Q: What does PET-OMat-S (machine-learned potential) give for ZnFeIr2 [Fm-3m] (remark: without LO-TO splitting)?
A: The highest zone-center phonon is 216 cm⁻¹.

Q: What does HSE give for L12-ordered AgCu3 (remark: without LO-TO splitting)?
A: The highest zone-center phonon is 206 cm⁻¹.